Calculated properties

Q: What does r2SCAN+rVV10 give for a BaWO4 (001)/Rb2HgO2 (001) stack?
A: The interfacial work of separation is 0.513 J/m², the shortest interatomic distance across the interface is 2.72 angstrom and the interface dipole (ID) is 2.30 eV.

Q: What does r2SCAN+rVV10 give for a Ni (111)/KTbS2 (0001) stack (remark: this method failed a lab check: work of separation)?
A: The interfacial work of separation is 0.415 J/m².

Q: What does r2SCAN+rVV10 give for a LiBr (110)/ThNiSn (110) stack?
A: The interfacial work of separation is 0.654 J/m², the shortest interatomic distance across the interface is 2.55 angstrom and the interface dipole (ID) is -0.571 eV.

Q: What does r2SCAN+rVV10 give for Pm-3m YMg(100) on R-3m Bi(0001)?
A: The interfacial work of separation is 1.98 J/m², the shortest interatomic distance across the interface is 2.96 angstrom and the contact potential across the interface is -1.11 eV.

Q: What does r2SCAN+rVV10 give for the LaAlO3 (11−20) (rhombohedral perovskite structure)/Au (111) interface (remark: this method failed a lab check: a work of adhesion's change between two substrates)?
A: The interfacial work of separation is 0.790 J/m², the min(W_sep, 2γ_metal) is 0.792 J/m² and the angle of contact is 111 °.

Q: What does r2SCAN+rVV10 give for a Sn (101)/trigonal La2O3 (0001) stack (remark: this method failed a lab check: work of separation)?
A: The interfacial work of separation is 0.592 J/m².

Q: What does r2SCAN+rVV10 give for P41212 TeO2(101) on R-3m KPrTe2(10-14)?
A: The interfacial work of separation is 0.685 J/m², the shortest interatomic distance across the interface is 2.34 angstrom and the interface dipole (ID) is -0.0392 eV.

Task: estimate the r2SCAN+rVV10 result for a trigonal Si3N4 (10-10)/RuSb2 (110) stack.
Answer: interfacial work of separation 1.26 J/m², shortest interatomic distance across the interface 2.05 angstrom and interface dipole (ID) 0.290 eV